Computed values

wurtzite AlN with B on 6.25% of the cation sites, stress-free, one quasi-random Al45B3N48 cell, lowest unconstrained path found for polarization reversal in 48 formula units | DFT-PBEsol (remark: not checked against measurements) | switching barrier E_b 83.7 meV per formula unit
beta-Ga2O3 (space group C2/m), Te on O's site, on the O site with 3 Ga neighbours at a mean 1.91 Å, net spin 1 μB at charge +1 and 0 μB at charge 0 | HSE06 + one-dimensional multiphonon theory (remark: one charge is never the lowest (negative U); the host also self-traps holes; from an extrapolated curve; such values missed their lab check badly, and real capture can be far faster) | direct multiphonon hole capture cross-section at 300 K, charge state 0 8e-19 cm² | direct multiphonon hole capture cross-section at 150 K, charge state 0 1.8e-19 cm² | direct multiphonon hole capture cross-section at 450 K, charge state 0 3.4e-18 cm² | hole trapping coefficient at 300 K via direct multiphonon emission, trap charge state 0 prior to capture 4.8e-12 cm³/s | E_a of the hole-capture cross-section σ_p(T) around 300 K (initial charge state q = 0) 0.08 eV
Ta(N(CH3)2)* → Ta* + N(CH3)2* on the Al-terminated Al3Ta(110) surface | optB88-vdW//rev-vdW-DF2 (remark: this method puts whole depositions too far uphill) | ΔE_rxn (species adsorbed separately) 0.34 eV
gaseous Hf(OEt)2, name: diethoxohafnium | binary-encounter-Bethe (BEB) theory on Hartree-Fock orbitals with an ωB97M-V threshold (remark: not checked against measurements; Hartree-Fock's electronic state may differ from DFT's) | maximum total ionisation cross section by electron impact 18.5 Å² | energy of the electron-impact ionisation cross-section maximum 74 eV
neutral Cu atom interacting with a neutral Xe atom in vacuum, lowest electronic state found, classical scattering by the repulsive part of the potential, by centre-of-mass energy | scalar-relativistic r²SCAN (remark: not checked against measurements) | MTCS at 100 eV 4.41 Å² | MTCS at 300 eV 2.83 Å² | MTCS at 1000 eV 1.59 Å² | MTCS at 3000 eV 0.839 Å²
Pmn21-HfO2 (polar orthorhombic) as a freestanding (110) slab 5 cation layers thick, indexed on a 3.4 × 5.1 × 3.8 Å cell, in-plane lattice relaxed, with areas as cut, bare | r²SCAN on r²SCAN+rVV10 geometries (remark: not checked against measurements; the film left that phase as it relaxed, and what it became depends on the search) | slab energy in excess of the bulk crystal divided by the total area of both surfaces 1.198 J m⁻² | excess energy over the monoclinic bulk crystal (space group P21/c) 473.8 meV per cation | unsigned vacuum potential jump ΔV_vac between opposite faces 0.00 eV
(0001) surface of ruthenium carrying 1.0 F per nm² on the terrace, etch step *RuO2 + *F → RuO2F(g) (the Ru is an adatom, and takes F from the terrace), 1.01 nm² cell | rev-vdW-DF2//r²SCAN+rVV10 (remark: not checked against measurements; a higher saddle may lie on the way; the open-shell product is less sure) | largest cumulative energy rise from any state to a later one on the reaction and desorption pathway 4.65 eV
cubic SrTiO3 (space group Pm-3m), Hf on Ti's site | DFT-r2SCAN (remark: this charge state isn't settled) | minimum Hf–O interatomic distance in charge state +1 2.02 angstrom | Hf dopant offset from the lattice site at q = +1 0.02 angstrom
2×1-reconstructed clean Si(001) surface at −1.5% biaxial in-plane strain, neutral Ge atom on Si's site, 2.29 nm² cell | r²SCAN+rVV10 (remark: this method missed its lab check) | segregation energy to the 6th atomic layer from the 9th (negative = energetically favored) 0.00 eV
gas-phase reaction PdCp(allyl) + HF → PdCpF + propene | transition-state theory on ωB97M-V//PBE0-D3(BJ) (remark: not checked against measurements; the saddle lies below the separated products; unsure, as CCSD(T) disagrees; a ground state's spin is unsure; the products need a change of spin; the barrier from the reactants' complex may be much higher) | log10 of the pseudo-first-order rate coefficient (s⁻¹) at 200 °C under 100 Pa of the co-reactant -6.3 | log10 of the pseudo-first-order rate coefficient (s⁻¹) at 300 °C under 100 Pa of the co-reactant -4.7 | log10 of the pseudo-first-order rate coefficient (s⁻¹) at 400 °C under 100 Pa of the co-reactant -3.5
CH2CHCH bound to the silicon-terminated (10-11) face of hexagonal-phase MoSi2 | rev-vdW-DF2 | closest C(ads)–Si(surf) contact 1.88 angstrom | closest C(ads)–Mo(surf) contact 2.59 angstrom | longest carbon-hydrogen bond length in the adsorbate 1.11 angstrom | largest C-C bond length inside the adsorbate 1.49 angstrom
gaseous IrMe(CO)3, name: tricarbonyl(methyl)iridium | ωB97M-V without VV10//ωB97X-D3(BJ) (remark: not checked against measurements) | mean static electronic polarisability 14.6 Å3